First-principles data

DFT (r2SCAN) run on single oxygen vacancy near the interface between (100)-oriented orthorhombic Hf₀.₅Zr₀.₅O₂ and the amorphous SiO₂ beneath it, 3.0 Å into orthorhombic Hf₀.₅Zr₀.₅O₂ from interface 1, site bonded to 2 Hf + 2 Zr (remark: one site in one model; shallow levels aren't counted; a nearby site is lower; a lower state of another sort isn't counted) finished: stable charge with the Fermi level at the VBM of orthorhombic Hf0.5Zr0.5O2 = 2 e, stable charge with the Fermi level at the CBM of orthorhombic Hf0.5Zr0.5O2 = -2 e